{"formula": "sodium bismuth disulfide (NaBiS2)", "sg": "C2/m", "xc": "PET-OMAD-S (machine-learned potential)", "total energy with respect to the Fdd2-ordered phase [meV/atom]": -20.11}